Calculated properties

Q: What does PET-OMat-S (machine-learned potential) give for MgHfPt2Bi2 (I-42d)?
A: The heat of formation is -0.62 eV per atom.

Q: What does rev-vdW-DF2 give for orthorhombic Cd7HgO8 (cadmium mercury oxide) (Cmmm)?
A: The average volume per atom is 13.5 Å^3/atom.

Task: estimate the PBEsol result for a Se-on-O substitution (site 4 of 11) in triclinic Bi4Ta2O11 (bismuth tantalum oxide) (P-1) (1 in 22).
Answer: calculated largest Eg near the Fermi energy 2.340 eV and calculated HOMO-LUMO gap 2.340 eV

Q: What does LDA give for a Sb-on-S substitution (site 1 of 5) in trigonal Mo4S5Se3 (P3m1) (6.67% Sb) (remark: doubtful)?
A: The net μ_spin per cell is 0.008 Bohr magnetons and the largest on-site spin moment is 0.001 Bohr magnetons.

Q: What does PBEsol give for a Zn-on-Hg substitution in rhombohedral HgCrF6 (mercury chromium fluoride) (R-3) (1 in 4)?
A: The electronic density of states near the Fermi level (within about 0.4 eV) is 0.489 states/eV per atom, the spin polarization near EF is 100 %, the net μ_spin per cell is 8 Bohr magnetons and the largest on-site spin moment is 1.712 Bohr magnetons.

Q: What does optB86b-vdW give for the (111) surface of L12 Fe3Ni (Pm-3m) (4.0 Å film) (remark: doubtful: it includes the strain energy of another functional's geometry)?
A: The surface energy σ is 2.54 J m⁻².

Q: What does HSE06 give for orthorhombic Ga3NPAs(010) surface (Imm2) (3.7 Å film)?
A: The ionisation energy is 5.14 eV.

Q: What does PBEsol give for the (11-20) surface of FrLuS2 (R-3m) (7.9 Å film)?
A: The calculated smallest direct gap is 2.235 eV.

Task: estimate the N12-SX result for the (11-20) surface of trigonal RaCd2P2 (radium cadmium phosphide) (P-3m1) (11.0 Å film).
Answer: calculated smallest direct gap 1.191 eV

Q: What does GAM give for Ti3Au5 (P4/mmm)?
A: The net magnetic moment μ is 0.15 Bohr magnetons per atom.

Q: What does mBEEF give for the (001) surface of monoclinic BiGaO3 (bismuth gallium oxide) (P21/c) (7.5 Å film) (remark: doubtful: it includes the strain energy of another functional's geometry)?
A: The surface energy σ is 0.38 J m⁻².

Task: estimate the r²SCAN+rVV10+SOC result for a Ge-on-Ga substitution in tetragonal intermetallic Ti3Pt2Ga (P4/mmm) (1 in 4).
Answer: electronic density of states near the Fermi level (within about 0.4 eV) 0.894 states/eV per atom